DFT results

compound & system & functional & remark & result \\
\hline
gaseous ZrCl4(NCMe)⁻ & doublet, in loosely held pieces, anion of: (acetonitrile)tetrachlorozirconium & ωB97X-D3(BJ) & - & ZPE 1.378 eV \\
gaseous TiH2F⁻ & triplet, anion of: fluorodihydridotitanium & ωB97X-D3(BJ) & - & ZPE 0.266 eV \\
gaseous LuF2⁺ & singlet, cation of: lutetium difluoride & ωB97X-D3(BJ) & - & ZPE 0.093 eV \\
gaseous TaBr4 & name: tantalum tetrabromide & ωB97X-D3(BJ) & - & ZPE 0.090 eV; lowest harmonic vibrational frequency 45 cm^-1; max. harmonic vib. freq. 300 cm^-1 \\
gaseous B(NMe3)⁺ & singlet, cation of: (trimethylamine)boron & ωB97X-D3(BJ) & - & ZPE 3.384 eV \\
gaseous SI2⁻ & doublet, anion of: sulfur diiodide & ωB97X-D3(BJ) & - & ZPE 0.034 eV \\
gaseous CoCl(OH)⁻ & triplet, anion of: chloro(hydroxo)cobalt & ωB97X-D3(BJ) & - & ZPE 0.349 eV \\
gaseous TiF3(NH3)⁺ & singlet, cation of: amminetrifluorotitanium & ωB97X-D3(BJ) & - & ZPE 1.270 eV; lowest harmonic vibrational frequency 80 cm^-1; max. harmonic vib. freq. 3518 cm^-1 \\
gaseous Ga(NMe3)⁺ & singlet, cation of: (trimethylamine)gallium & ωB97X-D3(BJ) & - & ZPE 3.345 eV \\
gaseous Mo(PF3)4⁺ & doublet, cation of: tetrakis(trifluorophosphine)molybdenum & ωB97X-D3(BJ) & - & ZPE 1.203 eV \\
gaseous W(PF3)3⁻ & doublet, anion of: tris(trifluorophosphine)tungsten & ωB97X-D3(BJ) & - & ZPE 0.866 eV \\
gaseous PbMe4 & name: tetramethyllead & ωB97X-D3(BJ) & - & ZPE 3.918 eV \\
gaseous SnH(CF3) & name: hydrido(trifluoromethyl)tin & ωB97X-D3(BJ) & - & ZPE 0.504 eV; lowest harmonic vibrational frequency 53 cm^-1; max. harmonic vib. freq. 1807 cm^-1 \\
gaseous AgCl(CNMe)⁻ & doublet, anion of: chloro(methyl isocyanide)silver & ωB97X-D3(BJ) & - & ZPE 1.262 eV; lowest harmonic vibrational frequency 54 cm^-1; max. harmonic vib. freq. 3098 cm^-1 \\
gaseous GeH2(OH)2⁻ & doublet, anion of: dihydroxygermane & ωB97X-D3(BJ) & the ion is at best metastable & ZPE 1.099 eV; lowest harmonic vibrational frequency 95 cm^-1; max. harmonic vib. freq. 3865 cm^-1 \\
gaseous RhF(NH2)⁺ & triplet, cation of: amidofluororhodium & ωB97X-D3(BJ) & a ground state's spin is unsure & ZPE 0.736 eV; lowest harmonic vibrational frequency 183 cm^-1; max. harmonic vib. freq. 3565 cm^-1 \\